First-principles data

formula	space group	theory	result
CaFeAsF	P4/nmm	r2SCAN	nearest-neighbour Ca–F distance 2.34 Å; nearest-neighbour Fe–As distance 2.43 Å
Be2SeS	P-4m2	r2SCAN	nearest-neighbour Be–S distance 2.13 Å; nearest-neighbour Be–Se distance 2.21 Å
molybdenum sulfide Mo<sub>2</sub>S<sub>3</sub>	P2<sub>1</sub>/m	r2SCAN	nearest-neighbour Mo–S distance 2.32 Å
titanium niobium carbide Ti<sub>2</sub>Nb<sub>2</sub>C<sub>3</sub>	C2/m	r2SCAN	nearest-neighbour Ti–C distance 2.12 Å; nearest-neighbour Nb–C distance 2.14 Å
Ca<sub>3</sub>Pd<sub>2</sub> intermetallic	R-3	r2SCAN	smallest palladium–palladium separation d<sub>min</sub> 2.85 Å; nearest-neighbour Ca–Pd distance 2.92 Å
niobium phosphide NbP	I4<sub>1</sub>md	r2SCAN	nearest-neighbour Nb–P distance 2.54 Å
calcium tungsten oxide CaW<sub>2</sub>O<sub>6</sub>	P1	r2SCAN+U	nearest-neighbour W–O distance 1.89 Å; nearest-neighbour Ca–O distance 2.36 Å
AsPSnZn	Cc	r2SCAN	nearest-neighbour Zn–P distance 2.37 Å; nearest-neighbour Zn–As distance 2.47 Å; nearest-neighbour Sn–P distance 2.53 Å
barium bismuth indium oxide Ba<sub>4</sub>Bi<sub>3</sub>InO<sub>12</sub>	Im-3m	r2SCAN	nearest-neighbour Bi–O distance 2.14 Å; nearest-neighbour In–O distance 2.16 Å; nearest-neighbour Ba–O distance 3.04 Å
scandium iodide ScI<sub>3</sub>	R-3	r2SCAN+rVV10	nearest-neighbour Sc–I distance 2.88 Å
BaSrAg2As2	P-3m1	r2SCAN+rVV10	nearest-neighbour Ag–As distance 2.64 Å; nearest-neighbour Sr–Ag distance 3.31 Å; nearest-neighbour Ba–As distance 3.45 Å
thallium manganese zirconium fluoride TlMnZrF<sub>7</sub>	Cmcm	r2SCAN+U	nearest-neighbour Zr–F distance 2.03 Å; nearest-neighbour Mn–F distance 2.13 Å; nearest-neighbour Tl–F distance 2.91 Å